Crystal, Space group, Functional, N(E_F) including spin-orbit coupling [per eV per atom]
Bi2Sr5Sb2, "Cmce, no. 64", r²SCAN+rVV10, 0.16
IrAlPbO6, "P-31c, no. 163", DFT-r2SCAN, 0.09
Bi2Eu4O, "I4/mmm, no. 139", r²SCAN+rVV10, 0.14
Tl6MoBr12, P-1, r²SCAN+rVV10, 0.23
Pb2YbP2, "R-3m, no. 166", r²SCAN+rVV10, 0.32
Y4C2Sb, "Cmcm, no. 63", DFT-r2SCAN, 0.07
PbInNa, "P4/nmm, no. 129", DFT-r2SCAN, 0.10
RuUSi, "Pnma, no. 62", DFT-r2SCAN, 0.88